Simulation summary

According to PBEsol, the V_Cl[0] defect in BaHfCCl (space group R3m, #160) (28-atom simulation cell) has an average DOS within approximately ±0.4 eV of the Fermi level of 0.424 states/eV per atom.
According to PBEsol, a film, in (001) orientation, of MgO (magnesium oxide) (thickness ~8 Å, Ni replacing the outermost Mg atoms) has an average nearest-neighbor distance ⟨d_NN⟩ of 2.058 Å, an out-of-plane distance between the outermost atoms of 6.291 Å and a separation between a replacement atom and the closest atom in the rest of the thin film of 2.061 Å.
According to HSEsol, the (11-20) surface of Al4P2AsSb (space group R3m) (4.0 Å film) has a calculated direct gap E_g,dir of 2.605 eV.
At the r2SCAN level, the V_As[0] defect (site 3 of 6) in In5AlAs6 (indium aluminum arsenide) (space group P3m1, #156) (36-atom simulation cell) shows an average nearest-neighbor outward relaxation at the defect site of -0.114 Å and a maximum host-atom displacement Δr_max of 0.818 Å.
At the PBEsol level, Sn3GeO8 (space group Immm, #71) shows a formation enthalpy of -1.73 eV/atom.
According to LDA, Ge2Sb2S5 (space group Cm) has a calculated VBM–CBM gap of 0.17 eV.
At the LAK level, the V_Ta[0] defect in TaSiC2 (space group R3m, #160) (28-atom simulation cell) shows an average DOS within approximately ±0.4 eV of the Fermi level of 0.225 states/eV per atom.
According to PBEsol, the Cd_Sc defect in ScIn3O6 (scandium indium oxide) (space group R3, #146) (on 1 of 4 sublattice sites) has a net spin magnetic moment per cell of 1 μB and a maximum local spin moment of 0.104 μB.
At the PBEsol level, the (100) surface of CeCuSb2 (space group P4/nmm) (8.7 Å film) (remark: doubtful) shows an average DOS within approximately ±0.2 eV of the Fermi level of 1.403 states/eV per atom.
According to LDA, a film, in (11-20) orientation, of Hf-Sn compound HfSn (thickness ~8 Å, Be replacing the outermost Hf atoms) has an average DOS within approximately ±0.2 eV of the Fermi level of 0.717 states/eV per atom.
At the PBEsol+D3(BJ) level, NaCl-type CaTe(001) surface (12.6-Å-thick slab) (remark: doubtful: it includes the strain energy of another functional's geometry) shows an E_surf of 0.62 J/m2.
According to PBEsol, the (001) surface of Ga (space group Cmce) (11.2 Å film) has an E_surf of 0.73 J/m2. As measured, Ga (Cmce) has a mean surface energy of 0.767 J/m² (283 to 293 K).